First-principles data

| Compound | Space group | Case | measured | Functional | Remark | Conduction-band effective mass [m_0] |
|---|---|---|---|---|---|---|
| Ge3Si3N8 | R3 | - | - | DFT (LDA) | - | 0.37 |
| calcium hydride iodide | - | two-dimensional crystal | - | r²SCAN+D3(BJ)-ATM+SOC | - | 0.49 |
| tungsten triselenide | P4/ncc | -0.5% biaxial strain in the (001) plane | - | optB88-vdW | - | 0.38 |
| silica | I4/mmm | at 9 GPa | SiO2 (amorphous): electron mass 0.5 m_e (film, tunnelling effective mass, thermally grown thin oxide, Fowler-Nordheim tunnelling) | DFT (r2SCAN) | - | 0.63 |
| YScAl2N4 | Pmm2 | -2.25% biaxial strain in the (100) plane, other dimensions held | - | DFT-PBEsol | - | 0.33 |
| Li2O | Fm-3m | at 1.5 GPa | - | DFT (r2SCAN) | - | 0.51 |
| KNaBi2O6 | R3 | - | - | DFT-PBE | - | 0.42 |
| GeSi11 | Pmm2 | - | - | DFT (r2SCAN) | doubtful | 0.26 |
| LiYPCl | R3m | +2.25% biaxial strain in the (0001) plane | - | PBE+D3(BJ) | - | 0.85 |
| InGaO3 | Cm | +2.4% biaxial strain in the (001) plane | - | DFT-PBEsol | - | 0.17 |
| anatase titanium dioxide | I4_1/amd | +3% biaxial strain in the (100) plane, other dimensions held | unstrained TiO2 (anatase, I41/amd): electron mass 1 m_e (single crystal) | DFT (r2SCAN) | - | 0.68 |
| calcite-type scandium borate | R-3c | - | - | DFT-PBEsol | - | 1.42 |
| NaLiB2O4 | I-4 | -1.2% uniaxial strain along [110] | - | SCAN | - | 0.64 |
| HgMg7S6Se2 | Cm | - | - | DFT (LDA) | - | 0.20 |
| YGaAlN3 | Imm2 | - | - | DFT-PBEsol | - | 0.20 |
| Ga4TeSe3 | P3m1 | - | - | DFT (LDA) | - | 0.08 |